r2SCAN+rVV10 gives coccinite (mercuric iodide) a D_calc of 6.25 g/cm^3, an energy relative to competing phases of -67 meV per atom and an E_coh of 1.54 eV/atom. Experiment gives HgI2 (P42/nmc) a density of 6.28 g/cm³ (α (red, tetragonal)) and a cohesive energy of 1.31 eV per atom (heats of formation).
r2SCAN meta-GGA gives Ir₂Tc [No. 139] a volume of 14.2 Å³/atom.